Calculated properties

wurtzite-stannite Cu2MnS4Si, (120) facet, terminated by CuS over MnS and S, from the bulk band edges
functional: r²SCAN
IP: 5.18 eV